Si, interstitial F complexed with interstitial C, charge 0, spin 1/2, about Cs symmetry, nucleus: Si with 4 Si at 2.34 to 2.36 Å, 3.32 Å from the atom with the most spin, mean of 2 alike by hybrid DFT (HSE06) (remark: sensitive to the k-mesh; the isotropic part lacks core polarization) -> eigenvalue of A(²⁹Si) closest to zero -23.6 MHz, middle principal silicon-29 HFC value by magnitude -24.3 MHz, ²⁹Si principal hyperfine coupling constant of largest magnitude -36.6 MHz